{"compound": "gas-phase dissociative electron attachment e⁻ + ZnEtBr → ZnBr + C2H5⁻", "method": "CCSD(T)//ωB97X-D3(BJ)", "remark": "not checked against measurements", "thermochemical threshold E_th(0 K) [eV]": 3.26}
{"compound": "gas-phase ion-pair dissociation e⁻ + SbOF2 → SbOF⁺ + F⁻ + e⁻", "method": "r²SCAN-D4//ωB97X-D3(BJ)", "remark": "not checked against measurements", "thermochemical threshold E_th(0 K) [eV]": 10.12}